Formula & Symmetry & System & Theory & Remark & Conduction band minimum below the vacuum level [eV] & lab value \\
\hline
monoclinic SbAs3Se6 & P2_1/m & (10-1) surface plane, outermost layer Se, subsurface Sb, Se and AsSe, from the bulk band edges & r2SCAN+rVV10 & - & 4.37 & - \\
rhombohedral TlTmSe2 & R-3m & (10-14) surface plane, outermost layer Se, subsurface TlTm, from the bulk band edges & r2SCAN+rVV10 & 4f levels left out & 2.86 & - \\
cubic ScRhZn4 & F-43m & (110) surface plane, outermost layer 2 Zn, subsurface ScRhZn2, from the bulk band edges & r2SCAN & - & 3.30 & - \\
monoclinic K3CaHP2O8 & C2/m & (11-1) surface plane, outermost layer a half layer of K, subsurface O, from the bulk band edges & HSE06 & - & -1.04 & - \\
15R-ZnS & R3m & (01-12) surface, ending in half a plane of Zn over S, Zn, S and Zn, from the bulk band edges & HSE06 & - & 3.56 & ZnS (phase not stated): electron affinity = 4 eV \\
tetragonal Ag2AlBSe4 & I-4 & (110) surface plane, outermost layer Se, subsurface AgAl, from the bulk band edges & r2SCAN & - & 3.91 & - \\
tetragonal Ca3BN3 & P4/mmm & (100) surface plane, outermost layer a half layer of Ca2N, subsurface CaBN2, from the bulk band edges & HSE06 & The ionisation energy lies outside the usual range, so it may be wrong & 0.65 & - \\
BaLaAuTe2S & Cmcm & (011) surface, ending in Au over Te, from the bulk band edges & HSE06 & - & 4.01 & - \\
pyrochlore bismuth platinate & - & (111) surface plane, outermost layer 3 O, subsurface O, from the bulk band edges & r2SCAN & - & 4.86 & - \\
Sr3Nb2O8 & R-3m & (01-15) surface, ending in O over 2 O, from the bulk band edges & r2SCAN & - & 1.74 & - \\
Cu2HfTe3 & C2/m & (40-1) surface, ending in Te over Cu, from the bulk band edges & HSE06 & - & 4.29 & - \\
Ba2YFe3O8 & P4/mmm & (101) surface, ending in O over BaFe, from the bulk band edges & HSE06 & - & 2.01 & - \\